DFT results

compound; symmetry; case; theory; remark; result
FeCo3; No. 123; biaxial ε_∥ = +1%, (100) plane; MEAM (force field); -; "ΔE vs. the undeformed cell 2.969 meV per atom; mean in-plane stress σ_∥ (positive = tensile) 3.892 GPa"
Cd2HgZnS4; No. 156; [11-20] axis strained by -3%, remaining dimensions unchanged; Stillinger-Weber (force field); -; "ΔE vs. the undeformed cell 8.528 meV per atom; axial stress under uniaxial loading (tensile positive) -3.889 GPa"
MoFe2B4; No. 71; biaxial ε_∥ = +0.75%, (100) plane; PET-OMat-S (machine-learned potential); -; "ΔE vs. the undeformed cell 1.696 meV per atom; mean in-plane stress σ_∥ (positive = tensile) 4.386 GPa"
ScAlO3; R3m; -2% uniaxial strain along [11-20]; PET-MAD-S 1.6 (machine-learned potential); -; "ΔE vs. the undeformed cell 3.111 meV per atom; axial stress under uniaxial loading (tensile positive) -4.888 GPa"
CaHfO2F2; No. 160; uniaxial strain ε = -2.4% along [11-20]; DFT-PBE; -; "ΔE vs. the undeformed cell 2.640 meV per atom; axial stress under uniaxial loading (tensile positive) -2.924 GPa"
Heusler Co2MnGa; Fm-3m; +1.5% uniaxial strain along [110], other dimensions held; MACE-MPA-0 (machine-learned potential); -; "ΔE vs. the undeformed cell 2.674 meV per atom; axial stress under uniaxial loading (tensile positive) 4.743 GPa"
Sn3GeO8; No. 71; uniaxial strain ε = +1.5% along [010]; rigid-ion Morse (force field); -; "ΔE vs. the undeformed cell 2.720 meV per atom; axial stress under uniaxial loading (tensile positive) 5.063 GPa"
Sr2ZrTiO6; No. 225; uniaxial strain ε = -3% along [001]; DFT-r2SCAN; -; "ΔE vs. the undeformed cell 12.84 meV per atom; axial stress under uniaxial loading (tensile positive) -10.71 GPa"
Ti4CN3; No. 65; uniaxial strain ε = +1.2% along [001]; MACE-MPA-0 (machine-learned potential); -; "ΔE vs. the undeformed cell 1.957 meV per atom; axial stress under uniaxial loading (tensile positive) 5.403 GPa"
MnB2; No. 191; +6.75% shear deformation between [11-20] and [0001]; MACE-MPA-0 (machine-learned potential); not the ground state; "ΔE vs. the undeformed cell 19.47 meV per atom; shear stress σ_s 12.86 GPa"
Hf4ZrCN4; No. 160; [1-100] axis strained by +2.4%, remaining dimensions unchanged; PET-OMat-S (machine-learned potential); -; "ΔE vs. the undeformed cell 8.660 meV per atom; axial stress under uniaxial loading (tensile positive) 9.469 GPa"
Sc2GaAlO6; No. 187; biaxial ε_∥ = -2.4%, (0001) plane; SevenNet-l3i5 (machine-learned potential); -; "ΔE vs. the undeformed cell 12.78 meV per atom; mean in-plane stress σ_∥ (positive = tensile) -8.232 GPa"
HfZrNb2O8; No. 115; biaxial ε_∥ = -1%, (001) plane; PET-MAD-S 1.6 (machine-learned potential); -; "ΔE vs. the undeformed cell 3.874 meV per atom; mean in-plane stress σ_∥ (positive = tensile) -5.826 GPa"
SrCa2F6; No. 139; [100] axis strained by +3%, remaining dimensions unchanged; DFT-PBEsol; -; "ΔE vs. the undeformed cell 4.002 meV per atom; axial stress under uniaxial loading (tensile positive) 3.518 GPa"
GaBP2; No. 156; biaxial ε_∥ = +1%, (0001) plane; PW91; -; "ΔE vs. the undeformed cell 2.274 meV per atom; mean in-plane stress σ_∥ (positive = tensile) 2.261 GPa"
pyrargyrite Ag3SbS3; -; biaxial ε_∥ = -1.2%, (0001) plane; DFT (LDA); -; "ΔE vs. the undeformed cell 0.523 meV per atom; mean in-plane stress σ_∥ (positive = tensile) -0.346 GPa"